Computed values

crystal  symmetry  case  functional  result
intermetallic MnNi23Sn8  Amm2, No. 38  (001) face  RPBE  adsorption energy of C by RPBE 1.69 eV; adsorption energy of O by RPBE 0.16 eV; adsorption energy of C less that of O by RPBE 1.53 eV
cobalt nickel silicide (Co2Ni7Si3)  P4/mmm, No. 123  (113) face  RPBE  adsorption energy of C by RPBE 2.04 eV; adsorption energy of O by RPBE -0.06 eV; adsorption energy of C less that of O by RPBE 2.10 eV
intermetallic MgPd2Ga  Fm-3m, No. 225  (110) face, slab: large  RPBE  adsorption energy of C by RPBE 3.55 eV; adsorption energy of CH3 by RPBE 1.22 eV; adsorption energy of C less that of CH3 by RPBE 2.32 eV
intermetallic TaGa2Al  I-4m2, No. 119  (112) face  RPBE  adsorption energy of C by RPBE 2.35 eV
VMo6S8  P1  (100) surface  RPBE  adsorption energy of C by RPBE 3.16 eV; adsorption energy of O by RPBE -0.27 eV; adsorption energy of C less that of O by RPBE 3.43 eV
iridium lead tin germanide (IrPbSnGe)  P2_1/c, No. 14  (100) face, slab: large  RPBE  adsorption energy of C by RPBE 3.98 eV; adsorption energy of CH3 by RPBE 1.12 eV; adsorption energy of C less that of CH3 by RPBE 2.86 eV
molybdenum iron boride (Mo2FeB2)  P4/mbm, No. 127  (201) face, slab: large  RPBE  adsorption energy of C by RPBE 1.58 eV; adsorption energy of O by RPBE -0.96 eV; adsorption energy of C less that of O by RPBE 2.53 eV
Ir2SnTe2S  P2_1, No. 4  (001) face  RPBE  adsorption energy of C by RPBE 3.44 eV
thulium rhodium germanide (Tm2Rh3Ge5)  C2/c, No. 15  (001) face  RPBE  adsorption energy of C by RPBE 2.94 eV
Mn4GeSi  P4mm, No. 99  (001) face, slab: large  RPBE  adsorption energy of C by RPBE 2.36 eV; adsorption energy of O by RPBE -0.43 eV; adsorption energy of C less that of O by RPBE 2.79 eV
ruthenium niobium germanide (Ru2NbGe)  I4/mmm, No. 139  (112) face, slab: large  RPBE  adsorption energy of C by RPBE 2.06 eV; adsorption energy of O by RPBE -0.77 eV; adsorption energy of C less that of O by RPBE 2.83 eV
intermetallic Ni2MnIn  Fm-3m, No. 225  (110) face  RPBE  adsorption energy of C by RPBE 1.80 eV; adsorption energy of O by RPBE 0.01 eV; adsorption energy of C less that of O by RPBE 1.80 eV